Computed values

According to r²SCAN, AlPaSi2 [No. 164] has an average volume per atom of 19 Å³ per atom.
At the r²SCAN level, the (111) face of IrNiY2 [No. 225] (without spin polarization) shows a surface energy per unit area of 1.3 J m-2.
At the GGA-PBE level, L12 Pb3La [No. 221] shows a magnetic moment per atom of 0.0 Bohr magnetons per atom.
According to the study of adsorption in HSE06 (starting from r2SCAN's structures), the (010) face of Cd2CaTeO6 [No. 7] has an Ead of H using HSE06 of -1.72 eV.
At the r²SCAN level, ordered Sr0.25Ca0.75O [No. 12] shows a theoretical VBM–CBM gap of 4.1 eV.
At the r²SCAN level, Ni2ErSi2 [No. 139] (remark: 4f levels left out) shows a theoretical VBM–CBM gap of 0.0 eV.
At the r2SCAN+D4 level, the (001) face of CuKrAt [No. 129] shows a surface energy per unit area of 0.1 J m-2.
According to PET-MAD, on structures that it relaxed and DFT didn't, the (101) face of RuYSi [No. 62] (remark: on (101), with the saddle 0.02 eV below the gas) has an activation energy for dissociative chemisorption of N2(g) (ML potential energies and geometries) of 0.00 eV.
According to r²SCAN, the (100) surface of KSc2F7 [Cmmm] has a surface energy per unit area of 0.4 J m-2.
According to r²SCAN, Rh3YB2 [No. 191] has an average volume per atom of 13 Å³ per atom.
At the r²SCAN level, Ru2ThSi2 [No. 139] shows a formation energy of -1.0 eV atom⁻¹.
According to VASP (PBEsol), GaP–AlP alloy (5% AlP) doped with Zn to 10^15.15 cm⁻³, grown at 1000 °C, anion share 0.55 and a hydrogen partial pressure of 10^−1 bar, with a post-growth anneal at 475 °C has a log10 of the free hole concentration p in cm⁻³ of 15.13, a log₁₀(solubility/cm⁻³) of 20.53 and a solute supersaturation Δμ of -1.88 eV.
According to VASP (PBE+U), Ga24In12N36:Ba (30 nm thick) has a trap level above the valence band edge of 0.9872 eV, a capture barrier for electrons of 0.228 eV and a log10 of the SRH recombination lifetime of -7.19 s.
According to HSE06 with charge correction, and PBE+U band edges corrected to HSE06, the Mg dopant in Al10Ga26N36 has a trap level above the valence band edge of 0.4708 eV.
According to r²SCAN, Sc2TiO5 [C2/m] has an average volume per atom of 11 Å³ per atom.
At the r²SCAN level, YLaF6 [No. 174] shows a formation energy of -4.4 eV atom⁻¹.